Computed values

We ran HISS on substitutional C on the O site near the a-SiO2/a-InGaZnO4 interface, model 2 (2.0 Å into the amorphous InGaZnO4 from interface 1) (remark: one site in one model; one charge is only metastable; the glass itself may hold the carrier; includes a wider rearrangement of the stack; an unsure charge correction; the same calculation in HSE06 missed its lab check) and found that its ε(+4/+3) − E_VBM, a-InGaZnO4 is 3.72 eV.
We ran HSE06 on O-vacancy defect near the interface of an amorphous Al2O3 film on amorphous InGaZnO4 (3.2 Å into the amorphous Al2O3 from interface 1, at a site bonded to 4 Al) (remark: one site in one model; one charge is only metastable; the defect moves or rebonds away from this site; a lower structure may be missing; this method missed its lab check) and found that its ε(+2/+1) − E_VBM, a-InGaZnO4 is 4.26 eV, its CTL (+2/+1) depth below the a-InGaZnO4 CBM is -1.64 eV, its ε(+2/+1) − E_VBM, a-Al2O3 is 3.99 eV, its CTL (+2/+1) depth below the a-Al2O3 CBM is 1.45 eV, its ε(+2/0) − E_VBM, a-InGaZnO4 is 3.86 eV and its CTL (+2/0) depth below the a-InGaZnO4 CBM is -1.23 eV.